Computed values

Formula; Symmetry; System; Functional; Remark; Result
NaPt3B; P6/mmm; (0001)-oriented surface, top layer Na, then 3 Pt and, on the other side, top layer 3 Pt, then NaB2; DFT (r2SCAN); -; "mean specific surface energy 1.37 J/m^2; average isotropic surface stress (positive = tensile) 1.8 N/m"
ordered Mg0.75Hg0.25O; Cmmm; vacant Mg site, Wyckoff position 4f (0.25, 0.25, 0.5); r2SCAN with HSE06 band edges; further charges may be stable; "(-1/-2) double acceptor level above the valence band 0.67 eV; (-1/-2) double acceptor level below the conduction band 1.48 eV"